We ran HSE on Sn substituting for Si in HfPtSi in Pnma (1 in 8) (remark: doubtful: it includes the strain energy of another functional's geometry) and found that its substitutional energy is 1.77 eV. When Lu_{Sr} in SrCuO₂ in Cmcm (1 out of 8) is calculated with SevenNet-l3i5 (machine-learned potential), the substitutional energy is -1.67 eV.